Lu2GaAlO6 [No. 8] by MACE-MPA-0 (machine-learned potential) => lowest ω_opt(Γ) (< 0 if imaginary) 52.40 cm^-1
In5GaN6 [P3m1] by PBE => volume per atom 15.4 Å^3/atom
InGaAl2O6 [No. 146], R3-type order, 62% pairs of dissimilar atoms by BLYP+D3 => calculated VBM–CBM gap 3.26 eV
In2MnSnTe4 [No. 121] by PBEsol => volume per atom 29.1 Å^3/atom
Pb2HgS2Te [P3m1] by PBE => lowest ω_opt(Γ) (< 0 if imaginary) 25.73 cm^-1
Ge7Si [Pmn21] by r2SCAN+SOC => calculated direct gap Eg,dir 0.165 eV
Mo4S3Se5 [No. 6], uniaxial [100] strain of +1% by GFN1-xTB (tight binding) (remark: doubtful: it relaxed to a cell whose proportions differ from the given one's by over 8%) => mh* (harmonic average over directions) 1.176 m₀, strain energy 0.739 meV atom⁻¹, σ (uniaxial, tension positive) 1.210 GPa
RuIr2NbO8 [No. 35] by PBEsol => distance from Ir to its farthest first-shell neighbor 2.068 Å
W2MoO9 [No. 65] by PBE => lattice constant a 7.460 Å, b 12.89 Å, c 3.829 Å, ρ_calc 5.480 g cm⁻³, mean nearest-neighbour distance 1.915 Å, distance from tungsten to the closest atom in its first coordination shell 1.915 Å
HfTa3Si4 [No. 51], at a pressure of 3 GPa by LDA => distance from Hf to its farthest first-shell neighbor 2.993 Å, relative volume variation -1.719 %
K6TaNbSe16 [No. 5], +1% (001) biaxial strain by SevenNet-0 (machine-learned potential) => volume per atom 32.0 Å^3/atom
SrAl2HfO6 [No. 44], +0.8% (001) biaxial strain by PBE => electron band mass 1.22 m₀
B12PbGe [No. 123] by PET-MAD-S 1.6 (machine-learned potential) => lowest ω_opt(Γ) (< 0 if imaginary) -142.2 cm^-1
W3SnS6Se2 [No. 6] by r2SCAN+rVV10 => density of electronic states g(E) within roughly 0.4 eV on either side of the Fermi level 0.166 states/eV per atom
cadmium(II) iodide (CdI2), 2D form by HSE06 => calculated VBM–CBM gap 3.49 eV
W3MoSe8 [No. 44], +0.5% (001) biaxial strain by GFN1-xTB (tight binding) => calculated direct gap Eg,dir 1.501 eV